First-principles data

formula	space group	case	theory	enthalpy of solution of Se substituting for Zr [eV]	E_sol(Se_Zr) at the solubility limit [eV]	relaxation volume of Se on the Zr site [Å3]	binding energy between a vacancy and substitutional selenium on the zirconium site [eV]
α-zirconium	P6_3/mmc	dilute limit of Se doping	DFT (r2SCAN)	-1.01	2.16	-10.6	0.56